First-principles data

AgFeS2 (I-42d) by spin-polarised G0W0 from HSE06 => margin from the conduction edge up to the lowest empty d level by G0W0 from HSE06 0.00 eV
Mn₂GeRuO₆ (R3), start: HSE06 by spin-polarised G0W0 from HSE06 => margin from the conduction edge up to the lowest empty d level by G0W0 from HSE06 0.00 eV
RuV(BO₃)₂ (R-3), start: HSE06 by spin-polarised G0W0 from HSE06 => margin from the conduction edge up to the lowest empty d level by G0W0 from HSE06 0.00 eV
delafossite AgCrO2 (R-3m) by spin-polarised G0W0 from HSE06 => margin from the conduction edge up to the lowest empty d level by G0W0 from HSE06 0.20 eV